First-principles data

According to DD-PBE0, an interstitial O2 molecule in amorphous InGaZnO4 (cooled at 3 K/ps) (at a site beside a void where it rests at charge 0 as a triplet O2 molecule, with O bonded to no metal, and O bonded to no metal) (remark: a learned potential made the glass; not checked against measurements, and a related check on crystals missed; one site in one model) has an effective U of the defect of 0.32 eV.

At the HSE06 (relaxed in HSE06) level, O at an interstitial site in amorphous In-Zn oxide (In:Zn = 1:3 at. ratio) (at a site where it rests at charge 0 as a peroxide ion, with O bonded to Zn at 2.00 Å, Zn at 2.08 Å, Zn at 2.22 Å, and O bonded to Zn at 2.04 Å, In at 2.13 Å, Zn at 2.13 Å) (remark: a learned potential made the glass; not checked against measurements, and a related check on crystals missed; one site in one model; a lower form of another sort isn't counted) shows an effective U of the defect of -0.50 eV.

At the HISS level, interstitial H near the interface of nitrided SiO2 on 4H-SiC(11-20) (6.8 Å into the 4H-SiC from interface 2, bonded to 1 C at charge +1, bonded to 4 Si at charge -1) (remark: one site in one model; the same calculation in HSE06 missed its lab check) shows a defect effective U parameter centered on charge state 0 of -1.26 eV.

At the r2SCAN level, substitutional N on the O site in amorphous Ga-Zn-O (Ga:Zn = 1:5) (site: O, original coordination: 4 Zn (1.90, 1.95, 1.99, 2.06 Å)) (remark: a learned potential made the glass; not checked against measurements, and a related check on crystals missed; a single hole may be bound too weakly; one site in one model; the holes would rather be in the valence band) shows an effective U of the defect of 0.77 eV.

At the r2SCAN level, interstitial molecular O2 in amorphous In-Ga-Zn-O with In:Ga:Zn of 3:1:1 (mean over sites beside voids) (remark: a learned potential made the glass; not checked against measurements, and a related check on crystals missed) shows an effective U of the defect of 0.18 eV.

At the r2SCAN level, interstitial O in amorphous In2O3 (at a site where it rests at charge 0 as a peroxide ion, with O bonded to In at 2.22 Å, In at 2.28 Å, In at 2.34 Å, and O bonded to In at 2.15 Å, In at 2.51 Å) (remark: a learned potential made the glass; not checked against measurements, and a related check on crystals missed; a single hole may be bound too weakly; one site in one model) shows an effective U of the defect of -0.34 eV.

According to TASK, near-interfacial oxygen vacancy in the HfO2/Si(001) system (1.0 Å into the amorphous HfO2 from interface 2, the lower (001) face of Si against HfO2, at a site bonded to 1 Hf + 1 Si) (remark: one site in one model; a lower structure may be missing; the same calculation in HSE06 missed its lab check) has a defect effective U parameter centered on charge state +1 of 0.13 eV.

At the r2SCAN level, a substitutional nitrogen impurity (N_O) in amorphous In-Ga-Zn-O of composition In:Ga:Zn = 5:1:6 (site: O, original coordination: 4 In (1.99, 2.19, 2.20, 2.24 Å)) (remark: a learned potential made the glass; not checked against measurements, and a related check on crystals missed; a single hole may be bound too weakly; one site in one model) shows an effective U of the defect of -0.40 eV.

According to HSE06 (relaxed in HSE06), interstitial molecular O2 in amorphous In-Ga-Zn-O with In:Ga:Zn of 2:1:1 (in the configuration beside a void that for defect charge 0 is triplet-state O2, one oxygen atom having a 2.43 Å bond to zinc and the other no bond to a metal) (remark: a learned potential made the glass; not checked against measurements, and a related check on crystals missed; one site in one model) has an effective U of the defect of -0.72 eV.

According to HSE06, O at an interstitial site in amorphous Ga-Zn oxide (Ga:Zn = 2:1 at. ratio) (peroxide site, bond lengths at q = 0: O(1)–Ga 1.89 Å, O(1)–Zn 2.22 Å, O(2)–Ga 1.86 Å, O(2)–Zn 2.05 Å) (remark: a learned potential made the glass; not checked against measurements, and a related check on crystals missed; a single hole may be bound too weakly; one site in one model) has an effective U of the defect of -0.63 eV.

According to HSE06, oxygen interstitial (O_i) in a-In-Ga-Zn-O with In:Ga:Zn = 4:2:3 (site where the 0 charge state forms a peroxide anion, each O coordinated to two In, at 2.11 and 2.29 Å for one O and 2.17 and 2.21 Å for the other) (remark: a learned potential made the glass; not checked against measurements, and a related check on crystals missed; a single hole may be bound too weakly; one site in one model) has an effective U of the defect of -0.52 eV.

According to TASK, O vacancy in the vicinity of the a-InGaZnO4/a-SiO2 interface (at a depth of 3.3 Å in amorphous InGaZnO4 from interface 1, with 1 Ga, 1 In and 2 Zn nearest neighbors) (remark: one site in one model; includes a wider rearrangement of the stack; not converged with the cell's size; a lower structure may be missing; the same calculation in HSE06 missed its lab check) has a defect effective U parameter centered on charge state +1 of -0.76 eV.